Simulation summary

Within DFT-r2SCAN, Co₃Pt (P2/m, monoclinic) is found to have a mass density of 12.66 g cm⁻³, an energy relative to competing phases of 90 meV atom⁻¹, an energy of cohesion of 4.99 eV atom⁻¹ and a density of states at the Fermi level of 0.84 per eV per atom. Within r²SCAN+rVV10, GeSi₅ (Pbam, orthorhombic) is found to have a mass density of 2.82 g cm⁻³, an energy relative to competing phases of 39 meV atom⁻¹ and an energy of cohesion of 4.65 eV atom⁻¹.